Task: estimate the r²SCAN+rVV10 result for the orthorhombic In2Te2S(110) surface (space group Imm2, #44).
Answer: E_surf 0.45 J/m2

Q: What does r2SCAN give for the (110) surface of tetragonal WSi2 (space group I4/mmm)?
A: The E_surf is 2.44 J/m2.

Q: What does r2SCAN give for the (111) surface of LaAu3In4 (space group P4/mmm)?
A: The E_surf is 0.78 J/m2.

Task: estimate the r2SCAN result for the cubic TiMnFe4(331) surface (space group F-43m, #216).
Answer: E_surf 2.47 J/m2

Q: What does r2SCAN give for the tetragonal Mg2Ru2O7(111) surface (space group I4122, #98) (remark: may be polar)?
A: The E_surf is 1.23 J/m2.

Task: estimate the r2SCAN result for the trigonal CaBeO2(11-22) surface (space group P3121, #152).
Answer: E_surf 1.46 J/m2

Task: estimate the r2SCAN result for the tetragonal Zr3Ir(101) surface (space group I-42m, #121).
Answer: E_surf 1.81 J/m2

Q: What does r2SCAN give for the tetragonal PrMnCoSi2(103) surface (space group I-4m2, #119)?
A: The E_surf is 1.42 J/m2.

Q: What does r²SCAN+rVV10 give for the (1-10) surface of C16H12N2ClF (space group P-1)?
A: The E_surf is 0.18 J/m2.

Q: What does r²SCAN+rVV10 give for the (11-22) surface of Ca5Sb3 (space group P63/mcm)?
A: The E_surf is 0.76 J/m2.

Task: estimate the r²SCAN+U result for the monoclinic Fe2Ti2O7(111) surface (space group C2/m, #12).
Answer: E_surf 0.88 J/m2

Task: estimate the r2SCAN result for the double perovskite Ba2YSbO6(111) surface (space group Fm-3m, #225).
Answer: E_surf 1.68 J/m2

Q: What does r2SCAN give for the C1b MnNiSb(100) surface?
A: The E_surf is 1.47 J/m2.

Q: What does r2SCAN give for the orthorhombic V3C(131) surface (space group Cmcm, #63)?
A: The E_surf is 3.05 J/m2.

Task: estimate the r²SCAN+rVV10 result for the rhombohedral ZnInSbSe(11-26) surface (space group R3m, #160).
Answer: E_surf 0.48 J/m2

Q: What does r2SCAN give for the (201) surface of LaPdPtGa2 (space group P4/nmm)?
A: The E_surf is 1.25 J/m2.